Calculated properties

| formula | space group | functional | result |
|---|---|---|---|
| Rh3Te4 | Fd-3m | r2SCAN | elastic constant (C11) 117 GPa; elastic constant (C12) 96.0 GPa; elastic constant (C44) 26.4 GPa |
| SrMnS₂ | No. 14 | r2SCAN | elastic constant (C46) -6.8 GPa |